Ti-Ta-Mg compound TiTaMg2 (P4/mmm) by HISS -> calculated energy gap 0.00 eV
Rh-Pb compound Rh5Pb (P2/m) by r2SCAN+rVV10 -> calculated energy gap 0.00 eV